| Compound | Case | Functional | Remark | Binding energy (positive if bound) relative to 2 separate atoms of interstitial F 7.2 Å into the bixbyite In2O3 (Fermi level at the VBM of bixbyite In2O3) [eV] | Binding energy (positive if bound) relative to 2 separate atoms of interstitial F 7.2 Å into the bixbyite In2O3 (Fermi level at mid-gap of bixbyite In2O3) [eV] |
|---|---|---|---|---|---|
| O vacancy with 2 added F atoms near the amorphous Al2O3/bixbyite In2O3(001) interface | distance to interface 1: 7.3 Å, bixbyite In2O3 side | HSE06 | one site in one model; not checked against measurements | 4.07 | 4.07 |